We ran r2SCAN+rVV10 on a C atom (in a molecule with no bond to the surface; bonded to H, 2 C and Hf; one of 5 alike) of intact adsorbed HfCp(NMe2)3 on α-cristobalite SiO2(101) with 4.9 single silanols per nm² (coverage 0.61 per nm²) and found that its C–H bond length is 1.08 Å, its C-C bond distance is 1.42 Å, its C–Hf bond length is 2.53 Å and its height along the surface normal, measured from the adsorbate-free slab's topmost heavy atom is 1.3 Å.